DFT results

PBEsol ΔSCF on r2SCAN+rVV10 geometries predicts that a surface O atom (bonded to H and Si, and to Al of the adsorbate; donating an H bond to O; 0.1 Å below the adsorbate-free surface's top heavy atom) beside intact adsorbed AlMe2Cl on OH-terminated amorphous SiO₂ (4.1 OH nm⁻²) (at a coverage of 0.69/nm²) (remark: its lab check passed, but had no case like this; one small patch, and a learned potential made the glass; the surface is metastable, as it has a lower form) has a core-level O 1s binding energy (from the vacuum level of the adsorbate-free surface, calibrated to one measured line) of 538.90 eV and a core-level O 1s binding-energy shift (relative to the substrate's own line) of 0.74 eV.